Calculated properties

Within r²SCAN+rVV10, a Ti atom (in I3Ti; bonded to 3 I, and to 2 Ru and 2 Al of the surface) of reacted TiI4 (split into I3Ti (on Al and Ru) and I (on Al and Ru)) on clean RuAl(110) slab (coverage 1.00 per nm²) (remark: other products may be lower) is found to have a shortest Ti–I bond of 2.91 Å, a maximum Ti–I bond length of 3.18 Å, a Ti–Ru bond length to the surface of 2.37 Å, a distance from Ti to the nearest surface Al atom of 2.81 Å, a maximum Ti–Al bond distance to the substrate of 2.96 Å and a height along the surface normal, measured from the adsorbate-free slab's topmost heavy atom of 1.9 Å. A Ti atom (in I3Ti; bonded to 3 I, and to Ni of the surface) of reacted TiI4 (split into I3Ti (on Ni) and I (on Al and Ni)) on clean NiAl(110) slab (coverage 1.08 per nm²) was studied in r²SCAN+rVV10 (remark: other products may be lower), where its shortest Ti–I bond equals 2.62 Å, its maximum Ti–I bond length equals 2.65 Å, its Ti–Ni bond length to the surface equals 2.26 Å and its height along the surface normal, measured from the adsorbate-free slab's topmost heavy atom equals 2.2 Å.